trigonal Al6N5P [P31m], (0001) biaxial strain, ε = -1.2% by DFT (r2SCAN) → energy relative to the unstrained structure 4.574 meV per atom, average in-plane stress (tensile positive) -5.156 GPa
Mg2YSi2 [P4/mmm], -1.6% biaxial strain in the (001) plane by DFT (r2SCAN) → frequency of the lowest Γ-point optical mode (negative values denote imaginary frequencies) 157.0 cm^-1
trigonal PbHgSnS3 [P3m1] by DFT-PBEsol → theoretical density 7.468 g/cm^3, mean nearest-neighbour distance 2.821 Å, unit-cell edge length a 4.058 Å, length of lattice vector c 9.707 Å, mean bond length between the Hg site and its 6 nearest neighbours 2.777 Å
IrB [P-6m2] by hybrid DFT (HSE06) → calculated band gap 0.00 eV
monoclinic Cs2Ga2As2O [C2/m], applied [100]–[010] shear of +4.5% by hybrid DFT (HSE06) → calculated min. direct gap 1.730 eV, energy relative to the unstrained structure 3.982 meV per atom, tangential stress 1.049 GPa
Li2Mg2TlGaO6 [C2] by hybrid DFT (HSE06) → theoretical density 6.080 g/cm^3, mean nearest-neighbour distance 2.052 Å, unit-cell edge length a 5.231 Å, length of lattice vector b 9.125 Å, length of lattice vector c 5.203 Å, conventional unit cell angle β 108.0 °
orthorhombic SbInO3 [Pna2_1] by AM05 → calculated min. direct gap 2.644 eV
Sr2Bi2O7 [Imma], +0.5% biaxial strain in the (010) plane by MACE-MPA-0 (machine-learned potential) → energy relative to the unstrained structure 0.402 meV per atom, average in-plane stress (tensile positive) 0.809 GPa
NbZrGe2As2 [P4mm], on the lattice of HfZrGe2As2 by hybrid DFT (HSE06) (remark: without LO-TO splitting) → highest Γ-point phonon frequency 246 cm^-1
trigonal CsRbWF6 [P3m1] by OFR2 → electronic DOS in a window of about ±0.2 eV centered on the Fermi energy 1.739 states/eV per atom
InGa4P3As2 [R3m] by DFT-PBEsol → V/N 22.1 Å³ per atom
trigonal WTaS3Se [P3m1] by r2SCAN-L → electronic DOS in a window of about ±0.2 eV centered on the Fermi energy 0.427 states/eV per atom
rhombohedral K2LiSb [R3m] by DFT-PBEsol → modulus of rigidity (Hill average) 8.44 GPa, modulus of elasticity (Hill average) 20.45 GPa, elastic tensor component C11 36.68 GPa, elastic tensor component C12 10.61 GPa, elastic tensor component C13 5.67 GPa
orthorhombic Mg3Ni5PdSb3 [Imm2] by MACE-MPA-0 (machine-learned potential) → V/N 15.3 Å³ per atom
rhombohedral NiMoF6 [R-3] by PBEsol0 → calculated band gap 2.94 eV
Cd5Se4Te [C2/m] by PET-OMAD-S (machine-learned potential) → bulk modulus K 62 GPa